Calculated properties

At the r2SCAN level, an In atom (with a share of the trapped electrons; neighbours O at 2.19, 2.25, 2.26 and 2.29 Å; nearest metal In at 2.95 Å; 4.56 Å from the defect) at an O vacancy holding one H (charge -1; as H on metal; the missing O was bonded to 3 In; nearest metals In at 1.8 Å, In at 2.1 Å, In at 2.4 Å, In at 3.4 Å and In at 3.6 Å) in amorphous In-Zn-O with In:Zn = 5:1 (remark: a learned potential made the glass; it may ionize in a larger cell; metals trap two of the electrons, and in HSE06 such forms are almost never as stable as charge +1) shows a gain of s electrons in the atom's sphere (relative to the same atom without the defect) of 0.18.
According to r2SCAN, an In atom (with a share of the trapped electrons; neighbours O at 2.13, 2.18, 2.23 and 2.28 Å; H at 2.10 Å; nearest metal In at 3.02 Å; 1.98 Å from the defect) at an O vacancy holding one H (charge -1; as H on metal; the missing O was bonded to 2 In and 1 Ga; nearest metals In at 2.0 Å, In at 2.1 Å, Ga at 2.1 Å, Zn at 2.7 Å and Zn at 3.2 Å) in a-In–Ga–Zn–O with cation ratio In:Ga:Zn = 2:1:1 (remark: a learned potential made the glass; it may ionize in a larger cell; metals trap two of the electrons, and in HSE06 such forms are almost never as stable as charge +1) has a gain of s electrons in the atom's sphere (relative to the same atom without the defect) of 0.06.
At the r2SCAN level, an In atom (with a share of the trapped electrons; neighbours O at 2.07, 2.20, 2.23, 2.35 and 2.40 Å; nearest metal Zn at 3.02 Å; 1.93 Å from the defect) at an O vacancy (charge 0; the missing O was bonded to 2 In, 1 Ga and 1 Zn; nearest metals Ga at 1.6 Å, In at 1.9 Å, Zn at 2.3 Å, In at 2.7 Å and Ga at 3.0 Å) in a-In–Ga–Zn–O with cation ratio In:Ga:Zn = 1:1:2 (remark: a learned potential made the glass; includes a lasting rearrangement of the glass) shows a gain of s electrons in the atom's sphere (relative to the same atom without the defect) of 0.05.
According to r2SCAN, a Ga atom (with a share of the trapped electrons; neighbours O at 1.84, 1.88 and 2.14 Å; nearest metal Ga at 2.56 Å; 1.49 Å from the defect) at an O vacancy holding one H (charge -1; as H on metal; the missing O was bonded to 3 Ga; nearest metals Ga at 1.5 Å, Ga at 1.9 Å, Ga at 2.0 Å, Zn at 2.5 Å and Zn at 3.4 Å) in amorphous Ga-Zn-O with Ga:Zn = 1:2 (remark: a learned potential made the glass; it may ionize in a larger cell; metals trap two of the electrons, and in HSE06 such forms are almost never as stable as charge +1) has a gain of s electrons in the atom's sphere (relative to the same atom without the defect) of 0.14.
At the r2SCAN level, a Ga atom (with a share of the trapped electrons; neighbours O at 1.91, 1.92 and 1.93 Å; nearest metal Ga at 2.57 Å; 1.44 Å from the defect) at an O vacancy (charge 0; the missing O was bonded to 1 In and 2 Ga; nearest metals Ga at 1.4 Å, Ga at 1.5 Å, In at 3.3 Å, In at 3.4 Å and Ga at 3.5 Å) in a-In–Ga–Zn–O with cation ratio In:Ga:Zn = 1:2:1 (remark: a learned potential made the glass; includes a lasting rearrangement of the glass) shows a gain of s electrons in the atom's sphere (relative to the same atom without the defect) of 0.12.
At the r2SCAN level, an In atom (with a share of the trapped electrons; neighbours O at 2.15, 2.31, 2.32, 2.51, 2.55 and 2.65 Å; nearest metal In at 2.95 Å; 2.65 Å from the defect) at interstitial H (charge -1; as a hydroxyl; nearest metals Ga at 2.4 Å, Ga at 2.5 Å, Zn at 2.5 Å, In at 2.7 Å and In at 2.7 Å) in a-In–Ga–Zn–O with cation ratio In:Ga:Zn = 3:2:1 (remark: a learned potential made the glass; it may ionize in a larger cell; metals trap two of the electrons, and in HSE06 such forms are almost never as stable as charge +1) shows a gain of s electrons in the atom's sphere (relative to the same atom without the defect) of 0.14.
According to r2SCAN, an In atom (with a share of the trapped electrons; neighbours O at 2.22, 2.24, 2.25 and 2.31 Å; nearest metal Ga at 2.75 Å; 1.69 Å from the defect) at an O vacancy holding one H (charge -1; as H on metal; the missing O was bonded to 1 In and 2 Ga; nearest metals Ga at 1.6 Å, In at 1.7 Å, Ga at 2.1 Å, Ga at 3.2 Å and Ga at 3.8 Å) in amorphous In-Ga-O with In:Ga = 1:2 (remark: a learned potential made the glass; metals trap two of the electrons, and in HSE06 such forms are almost never as stable as charge +1) has a gain of s electrons in the atom's sphere (relative to the same atom without the defect) of 0.16.
At the r2SCAN level, an In atom (with a share of the trapped electrons; neighbours O at 2.05, 2.18, 2.50 and 2.50 Å; nearest metal In at 2.72 Å; 1.36 Å from the defect) at an O vacancy holding one H (charge -1; as H on metal; the missing O was bonded to 2 In and 2 Zn; nearest metals In at 1.4 Å, In at 2.3 Å, Zn at 2.4 Å, Zn at 3.1 Å and Zn at 3.1 Å) in amorphous In-Ga-Zn oxide (In:Ga:Zn = 2:1:3) (remark: a learned potential made the glass; it may ionize in a larger cell; metals trap two of the electrons, and in HSE06 such forms are almost never as stable as charge +1) shows a gain of s electrons in the atom's sphere (relative to the same atom without the defect) of 0.23.
At the r2SCAN level, a Ga atom (with a share of the trapped electrons; neighbours O at 1.92, 1.95, 2.00 and 2.01 Å; nearest metal Ga at 2.53 Å; 1.65 Å from the defect) at an O vacancy (charge 0; the missing O was bonded to 3 Ga; nearest metals Ga at 1.5 Å, Ga at 1.6 Å, Ga at 2.3 Å, Ga at 3.4 Å and Ga at 3.4 Å) in amorphous Ga-Zn-O with Ga:Zn = 5:1 (remark: a learned potential made the glass) shows a gain of s electrons in the atom's sphere (relative to the same atom without the defect) of 0.06.
According to r2SCAN, an In atom (with a share of the trapped electrons; neighbours O at 2.03, 2.18 and 2.26 Å; nearest metal In at 2.77 Å; 2.91 Å from the defect) at interstitial H (charge -1; as a hydroxyl; nearest metals In at 2.7 Å, In at 2.8 Å, In at 2.9 Å, In at 3.2 Å and In at 3.7 Å) in amorphous In2O3 (remark: a learned potential made the glass; metals trap two of the electrons, and in HSE06 such forms are almost never as stable as charge +1) has a gain of s electrons in the atom's sphere (relative to the same atom without the defect) of 0.17.
At the r2SCAN level, a Zn atom (with a share of the trapped electrons; neighbours O at 1.95 and 1.96 Å; nearest metal In at 2.72 Å; 1.53 Å from the defect) at an O vacancy with one H 3.5 Å away (charge -1; as H on metal; the missing O was bonded to 1 In and 3 Zn; the metals nearest to the vacant site are Zn at 1.5 Å, Zn at 2.0 Å, Zn at 2.1 Å, In at 2.1 Å and In at 3.5 Å) in amorphous In-Zn-O with In:Zn = 1:3 (remark: a learned potential made the glass; it may ionize in a larger cell; metals trap two of the electrons, and in HSE06 such forms are almost never as stable as charge +1) shows a gain of s electrons in the atom's sphere (relative to the same atom without the defect) of 0.09.
According to r2SCAN, a Ga atom (with a share of the trapped electrons; neighbours O at 1.89, 1.89 and 1.94 Å; nearest metal Ga at 2.39 Å; 2.52 Å from the defect) at an O vacancy (charge 0; the missing O was bonded to 3 Ga; nearest metals Ga at 1.6 Å, Ga at 2.5 Å, Zn at 2.6 Å, Ga at 2.6 Å and Ga at 3.3 Å) in a-In–Ga–Zn–O with cation ratio In:Ga:Zn = 1:3:2 (remark: a learned potential made the glass) has a gain of s electrons in the atom's sphere (relative to the same atom without the defect) of 0.12.
At the r2SCAN level, a Zn atom (with a share of the trapped electrons; neighbours O at 1.94, 1.96 and 2.09 Å; nearest metal Ga at 2.43 Å; 4.21 Å from the defect) at interstitial H (charge -1; as a hydroxyl; nearest metals Ga at 2.5 Å, Zn at 2.5 Å, In at 3.0 Å, In at 3.0 Å and Ga at 3.0 Å) in amorphous In-Ga-Zn oxide (In:Ga:Zn = 1:3:6) (remark: a learned potential made the glass; it may ionize in a larger cell; metals trap two of the electrons, and in HSE06 such forms are almost never as stable as charge +1) shows a gain of s electrons in the atom's sphere (relative to the same atom without the defect) of 0.06.
At the r2SCAN level, a Ga atom (with a share of the trapped electrons; neighbours O at 1.83, 1.99 and 1.99 Å; nearest metal Zn at 2.52 Å; 3.05 Å from the defect) at interstitial H (charge -1; as a hydroxyl; nearest metals Zn at 2.3 Å, Zn at 2.5 Å, Zn at 2.6 Å, Zn at 2.6 Å and Ga at 2.8 Å) in amorphous Ga-Zn-O with Ga:Zn = 1:1 (remark: a learned potential made the glass; metals trap two of the electrons) shows a gain of s electrons in the atom's sphere (relative to the same atom without the defect) of 0.13.
At the r2SCAN level, an In atom (with a share of the trapped electrons; neighbours O at 2.10, 2.10, 2.29, 2.42 and 2.51 Å; nearest metal In at 2.88 Å; 3.04 Å from the defect) at interstitial H (charge -1; as a hydroxyl; nearest metals Ga at 2.5 Å, In at 2.6 Å, In at 2.7 Å, In at 3.0 Å and In at 3.2 Å) in a-In–Ga–Zn–O with cation ratio In:Ga:Zn = 2:3:1 (remark: a learned potential made the glass; it may ionize in a larger cell; metals trap two of the electrons, and in HSE06 such forms are almost never as stable as charge +1) shows a gain of s electrons in the atom's sphere (relative to the same atom without the defect) of 0.12.
At the r2SCAN level, an In atom (with a share of the trapped electrons; neighbours O at 2.11, 2.12, 2.17 and 2.17 Å; nearest metal In at 2.94 Å; 1.87 Å from the defect) at an O vacancy (charge 0; the missing O was bonded to 2 In and 1 Ga; nearest metals In at 1.3 Å, In at 1.9 Å, Ga at 2.6 Å, Zn at 3.1 Å and In at 3.9 Å) in a-In–Ga–Zn–O with cation ratio In:Ga:Zn = 4:1:1 (remark: a learned potential made the glass) shows a gain of s electrons in the atom's sphere (relative to the same atom without the defect) of 0.05.